{"formula": "LiPbBr3", "sg": "P2_1/m", "xc": "optB88-vdW", "hole mass (harmonic mean over directions) [m_e]": 2.048}
{"formula": "Na2HgSnSSe3", "sg": "Cm", "xc": "PBEsol", "remark": "doubtful", "hole mass (harmonic mean over directions) [m_e]": 1.212}
{"formula": "LuInB2O6", "sg": "R-3", "xc": "LDA", "hole mass (harmonic mean over directions) [m_e]": 1.457}
{"formula": "InGaS2Se", "sg": "Cm", "xc": "HLE17", "hole mass (harmonic mean over directions) [m_e]": 1.169}
{"formula": "CaAl2Te4", "sg": "Cccm", "xc": "LDA", "hole mass (harmonic mean over directions) [m_e]": 0.431}
{"formula": "Sn3S4Se2", "sg": "P3m1", "xc": "SOGGA11", "hole mass (harmonic mean over directions) [m_e]": 0.606}
{"formula": "CaSrSTe", "sg": "R3m", "xc": "optB88-vdW", "hole mass (harmonic mean over directions) [m_e]": 0.415}
{"formula": "Se4I4BrCl3", "sg": "P1", "xc": "rVV10", "hole mass (harmonic mean over directions) [m_e]": 0.819, "shear modulus (Hill average) [GPa]": 3.82, "Young's modulus (Hill average) [GPa]": 10.29, "highest zone-centre vibration of the computed cell [cm⁻¹]": 318.4, "energy of mixing from SeICl and SeIBr in the P1 structure [meV/atom]": 0.931, "Poisson's ratio (Hill average)": 0.345}
{"formula": "MgZn3SeTe3", "sg": "R3m", "xc": "mBJ", "hole mass (harmonic mean over directions) [m_e]": 0.381}
{"formula": "RbKO2", "sg": "C2/c", "xc": "r2SCAN", "remark": "doubtful", "hole mass (harmonic mean over directions) [m_e]": 8.309}
{"formula": "MgAs2", "sg": "I4_122", "xc": "TASK", "hole mass (harmonic mean over directions) [m_e]": 0.423}
{"formula": "SrMg2Se3", "sg": "Immm", "xc": "PBEsol", "hole mass (harmonic mean over directions) [m_e]": 0.349, "shear modulus (Hill average) [GPa]": 28.98, "Young's modulus (Hill average) [GPa]": 73.96, "Poisson's ratio (Hill average)": 0.276, "longitudinal speed of sound in a polycrystal [km/s]": 4.622}
{"formula": "MgCd4Se5", "sg": "I-4m2", "xc": "r2SCAN", "hole mass (harmonic mean over directions) [m_e]": 0.328}
{"formula": "ZnHgSeTe", "sg": "Cm", "xc": "HISS", "hole mass (harmonic mean over directions) [m_e]": 0.215}
{"formula": "AuGaSnS4", "sg": "I-4", "xc": "PBEsol", "hole mass (harmonic mean over directions) [m_e]": 0.312, "shear modulus (Hill average) [GPa]": 15.58, "Young's modulus (Hill average) [GPa]": 40.91, "elastic constant C11 [GPa]": 49.66, "elastic constant C12 [GPa]": 22.76}
{"formula": "LuSbO3", "sg": "R3m", "xc": "r2SCAN", "remark": "doubtful", "hole mass (harmonic mean over directions) [m_e]": 1.878}
{"formula": "Bi3SbTe4Br4", "sg": "Cm", "xc": "r2SCAN+D4", "hole mass (harmonic mean over directions) [m_e]": 0.894}
{"formula": "KSeO2Br", "sg": "P2_1/m", "xc": "MGGAC", "remark": "doubtful", "hole mass (harmonic mean over directions) [m_e]": 0.633}
{"formula": "AgCd2GaSe4", "sg": "I-42m", "xc": "PBEsol", "hole mass (harmonic mean over directions) [m_e]": 0.121, "shear modulus (Hill average) [GPa]": 16.95, "Young's modulus (Hill average) [GPa]": 46.18, "elastic constant C11 [GPa]": 70.42, "elastic constant C12 [GPa]": 49.43}
{"formula": "Al2Sn3SiO11", "sg": "P1", "xc": "rVV10", "hole mass (harmonic mean over directions) [m_e]": 2.592, "shear modulus (Hill average) [GPa]": 18.62, "Young's modulus (Hill average) [GPa]": 48.06, "highest zone-centre vibration of the computed cell [cm⁻¹]": 926.7, "Poisson's ratio (Hill average)": 0.291}
{"formula": "LiCdAs", "sg": "P63mc", "xc": "TASK", "hole mass (harmonic mean over directions) [m_e]": 0.190}
{"formula": "Ce2N2S", "sg": "P-3m1", "xc": "PBEsol", "remark": "doubtful", "hole mass (harmonic mean over directions) [m_e]": 1.160}
{"formula": "SrPbMgO2ICl", "sg": "Cm", "xc": "r2SCAN", "hole mass (harmonic mean over directions) [m_e]": 1.096}
{"formula": "AuCNS", "sg": "R3m", "xc": "r2SCAN", "hole mass (harmonic mean over directions) [m_e]": 0.611}